Computed values

Within DFT (r2SCAN), PbWF6 (P312, No. 149) is found to have a density of states within about 0.2 eV of the Fermi level of 1.751 states/eV per atom.
Within DFT-LDA, HfZrWC2 (R3m, No. 160) is found to have a density of states within about 0.2 eV of the Fermi level of 0.348 states/eV per atom.
CrAu5 (P2/m, No. 10) was studied in PBEsol+SOC (remark: not the ground state), where its density of states within about 0.2 eV of the Fermi level equals 0.450 states/eV per atom, its largest spin moment on one atom equals 3.595 μB and its largest orbital moment on one atom, in size equals 0.033 μB.
Rh3Ag2Sb (P-3m1, No. 164) was studied in hybrid DFT (HSE06), where its density of states within about 0.2 eV of the Fermi level equals 0.541 states/eV per atom, its shear modulus (Hill average) equals 40.53 GPa, its Young's modulus (Hill average) equals 113.0 GPa, its elastic constant C11 equals 273.1 GPa, its elastic constant C12 equals 149.4 GPa and its elastic constant C13 equals 109.8 GPa.
BaLaCuO4 (I4mm, No. 107) was studied in OFR2, where its density of states within about 0.2 eV of the Fermi level equals 0.271 states/eV per atom.
Within DFT-LDA, NiAs-type TiS (+1.5% [11-20]/[1-100] shear strain) is found to have a density of states within about 0.2 eV of the Fermi level of 0.550 states/eV per atom, a mean Fermi velocity of 2.795 10⁵ m/s, an energy relative to the unstrained cell of 0.600 meV/atom and a shear stress of 1.021 GPa.
Mo5Ru3 (P4/mmm, No. 123) (at the lattice parameters of Ta5Ru3) was studied in DFT (r2SCAN), where its density of states within about 0.2 eV of the Fermi level equals 1.257 states/eV per atom.
Within DFT-LDA, V3In (Pm-3n, No. 223) is found to have a density of states within about 0.2 eV of the Fermi level of 1.912 states/eV per atom.
CaCu4In (F-43m) was studied in MS-PBEl, where its density of states within about 0.2 eV of the Fermi level equals 0.474 states/eV per atom.
CrN (P-6m2, No. 187) was studied in r²SCAN+SOC, where its density of states within about 0.2 eV of the Fermi level equals 0.691 states/eV per atom.
Within AM05, Zr4PdZn (Cmmm, No. 65) is found to have a density of states within about 0.2 eV of the Fermi level of 0.628 states/eV per atom.
Within hybrid DFT (HSE06), CaYSeS (R3m) is found to have a density of states within about 0.2 eV of the Fermi level of 0.305 states/eV per atom and a mean Fermi velocity of 6.926 10⁵ m/s.
Within WC, BaGeP (P-6m2, No. 187) is found to have a density of states within about 0.2 eV of the Fermi level of 0.475 states/eV per atom and a mean Fermi velocity of 6.164 10⁵ m/s.
Within vdW-DF3-opt2, Ti4IrAg (P4/mmm) (at 8 GPa) is found to have a density of states within about 0.2 eV of the Fermi level of 0.515 states/eV per atom.
Within hybrid DFT (HSE06), ScSnTe (P4/nmm, No. 129) (+0.5% equibiaxial strain in (001)) is found to have a density of states within about 0.2 eV of the Fermi level of 0.349 states/eV per atom, an energy relative to the unstrained cell of 0.613 meV/atom and a mean in-plane stress, positive in tension of 0.831 GPa.
Ga3AlN3As (Pm, No. 6) (-2.4% equibiaxial strain in (001)) was studied in LAK, where its density of states within about 0.2 eV of the Fermi level equals 0.045 states/eV per atom.
Within TM, VRuCoSi3 (R3m, No. 160) (at p = 12 GPa) is found to have a density of states within about 0.2 eV of the Fermi level of 0.647 states/eV per atom.
Sc5SbBi4 (Immm) was studied in vdW-DF3-opt1, where its density of states within about 0.2 eV of the Fermi level equals 0.197 states/eV per atom.
Within AM05, Ti2PdSb3 (P-4m2, No. 115) is found to have a density of states within about 0.2 eV of the Fermi level of 0.769 states/eV per atom.
Si4C3Ge (P-43m, No. 215) (+1% equibiaxial strain in (001)) was studied in BEEF-vdW, where its density of states within about 0.2 eV of the Fermi level equals 0.136 states/eV per atom, its energy relative to the unstrained cell equals 2.239 meV/atom and its mean in-plane stress, positive in tension equals 2.851 GPa.
Within DFT (r2SCAN), Zn2GaAl2 (I4/mmm, No. 139) is found to have a density of states within about 0.2 eV of the Fermi level of 0.286 states/eV per atom, a Drude plasma energy (mean over directions) of 8.325 eV, a Drude plasma energy (in the basal plane) of 9.225 eV, a Drude plasma energy (along c) of 6.145 eV, a resistivity times mean free path, ρλ (mean over directions) of 9.613 10⁻¹⁶ Ω m² and a resistivity times mean free path, ρλ (in the basal plane) of 8.017 10⁻¹⁶ Ω m².
Ru6GeSi2 (P-62m, No. 189) was studied in DFT (PBEsol), where its density of states within about 0.2 eV of the Fermi level equals 0.914 states/eV per atom, its shear modulus (Hill average) equals 97.08 GPa, its Young's modulus (Hill average) equals 259.4 GPa, its elastic constant C11 equals 375.0 GPa, its elastic constant C12 equals 255.9 GPa and its elastic constant C13 equals 180.1 GPa.
Hf2CB (I41/amd) was studied in DFT (PBEsol), where its density of states within about 0.2 eV of the Fermi level equals 0.318 states/eV per atom, its shear modulus (Hill average) equals 141.8 GPa, its Young's modulus (Hill average) equals 347.5 GPa, its elastic constant C11 equals 461.4 GPa, its elastic constant C12 equals 81.50 GPa and its elastic constant C13 equals 82.27 GPa.
Within DFT (PBEsol), Zr3Rh2PdAl3 (P-62m, No. 189) is found to have a density of states within about 0.2 eV of the Fermi level of 0.511 states/eV per atom, a shear modulus (Hill average) of 49.16 GPa, a Young's modulus (Hill average) of 133.4 GPa, an elastic constant C11 of 234.1 GPa, an elastic constant C12 of 102.5 GPa and an elastic constant C13 of 145.7 GPa.